ordered Hf0.5Ti0.5V2 (F-43m) / DFT (r2SCAN) / mass per unit volume 7.42 g cm⁻³ / energy above the lowest-energy combination of other phases 82 meV/atom / cohesion energy 4.88 eV per atom
Cu2Nd14P6S7 (P6_3/mmc) / DFT (r2SCAN) / mass per unit volume 6.02 g cm⁻³ / energy above the lowest-energy combination of other phases 5 meV/atom / Fermi-level density of states 0.35 per eV per atom
Bi2Cs3Sb5 (P4_1) / r²SCAN+rVV10 / mass per unit volume 5.10 g cm⁻³ / cohesion energy 2.50 eV per atom
BiPtTh (F-43m) / r²SCAN+rVV10 / mass per unit volume 12.95 g cm⁻³ / energy above the lowest-energy combination of other phases 160 meV/atom / cohesion energy 5.93 eV per atom / Fermi-level density of states 1.07 per eV per atom